First-principles data

(110)-oriented cubic Ba$_{2}$GaSn$_{6}$ surface [Fm$\bar{3}$m, cubic], 14.4 Å film
functional: r²SCAN+SOC
remark: doubtful: it includes the strain energy of another functional's geometry
surface energy γ: 0.36 J/m^2

(110)-oriented B2 cesium hydride surface, 15.8 Å film
functional: PET-OMAD-S (machine-learned potential)
surface energy γ: 0.17 J/m^2

(101)-oriented tetragonal Y$_{3}$CBi surface [P4/mbm, tetragonal], 7.9 Å film
functional: vdW-DF-C09
remark: doubtful: it includes the strain energy of another functional's geometry
surface energy γ: 1.49 J/m^2

(100)-oriented monoclinic CASN surface [P2$_{1}$, monoclinic], 14.7 Å film
functional: r²SCAN+D3(BJ)
surface energy γ: 1.88 J/m^2

(100)-oriented tetragonal VGa$_{3}$ surface [I4/mmm, tetragonal], 9.2 Å film
functional: WC
remark: doubtful: it includes the strain energy of another functional's geometry
surface energy γ: 1.58 J/m^2

Na2InGaSe4 [I-4], (100) surface, 6.7 Å film
functional: optB88-vdW
remark: doubtful: it includes the strain energy of another functional's geometry
surface energy γ: 0.50 J/m^2

(001)-oriented monoclinic Ti$_{6}$CN$_{3}$ surface [P2$_{1}$/m, monoclinic], 8.3 Å film
functional: SCAN+rVV10
remark: doubtful: it includes the strain energy of another functional's geometry
surface energy γ: 2.93 J/m^2

(11$\bar{2}$0)-oriented hexagonal LaIrGe surface [P6$_{3}$/mmc, hexagonal], 6.4 Å film
functional: r²SCAN
surface energy γ: 1.39 J/m^2

(10$\bar{1}$0)-oriented rhombohedral IrNi surface [R$\bar{3}$m, rhombohedral], 4.6 Å film
functional: r²SCAN
surface energy γ: 2.76 J/m^2

(110)-oriented tetragonal Ru$_{2}$Co$_{3}$Al$_{5}$ surface [P4/mmm, tetragonal], 8.2 Å film
functional: r²SCAN
surface energy γ: 2.42 J/m^2

BaAg2SiSe2Te2 [C2], (100) surface, 3.7 Å film
functional: HSE06
surface energy γ: 0.19 J/m^2

(10$\bar{1}$0)-oriented hexagonal CoNiAs surface [P$\bar{6}$2m, hexagonal], 5.2 Å film
functional: MACE-MPA-0 (machine-learned potential)
surface energy γ: 1.25 J/m^2

(001)-oriented orthorhombic Ra$_{2}$PdO$_{3}$ surface [Immm, orthorhombic], 13.5 Å film
functional: PET-MAD-S 1.6 (machine-learned potential)
surface energy γ: 0.40 J/m^2

BeCd2SeTe2 [I-4m2], (100) surface, 6.4 Å film
functional: MS0
surface energy γ: 0.33 J/m^2

Sr2Pd2Al [Fdd2], (100) surface, 7.7 Å film
functional: r²SCAN
surface energy γ: 0.91 J/m^2

(100)-oriented orthorhombic Zr$_{2}$Co$_{2}$Sn surface [Cmmm, orthorhombic], 3.9 Å film
functional: MACE-MPA-0 (machine-learned potential)
surface energy γ: 1.70 J/m^2

Rb2CdO2 [Pbcn], (001) surface, 9.4 Å film
functional: SevenNet-0 (machine-learned potential)
surface energy γ: 0.20 J/m^2

(100)-oriented orthorhombic Sr$_{2}$Ni$_{3}$ surface [Immm, orthorhombic], 8.4 Å film
functional: r²SCAN
surface energy γ: 0.93 J/m^2

(11$\bar{2}$0)-oriented hexagonal PdSn surface [P6$_{3}$/mmc, hexagonal], 8.1 Å film
functional: HSE06
remark: doubtful: it includes the strain energy of another functional's geometry
surface energy γ: 1.09 J/m^2

(110)-oriented cubic LaYNiCu surface [F$\bar{4}$3m, cubic], 4.9 Å film
functional: GGA-PBEsol
surface energy γ: 0.83 J/m^2

(001)-oriented monoclinic IrPTe surface [P2$_{1}$/c, monoclinic], 9.1 Å film
functional: HSE06
remark: doubtful: it includes the strain energy of another functional's geometry
surface energy γ: 1.11 J/m^2

FePt3Cu2 [Cmmm], (010) surface, 5.8 Å film
functional: WC
remark: doubtful: it includes the strain energy of another functional's geometry
surface energy γ: 2.35 J/m^2

(100)-oriented orthorhombic BaAuGe$_{2}$ surface [Cmcm, orthorhombic], 11.8 Å film
functional: TM
remark: doubtful: it includes the strain energy of another functional's geometry
surface energy γ: 0.91 J/m^2

(11$\bar{2}$0)-oriented hexagonal SrAuBi surface [P$\bar{6}$m2, hexagonal], 11.9 Å film
functional: PET-OMat-S (machine-learned potential)
surface energy γ: 0.49 J/m^2